r2SCAN+U run on LaV0.75Sc0.25O3 (space group No. 14), random substitutional alloy finished: cell volume per atom = 12.5 Å³ per atom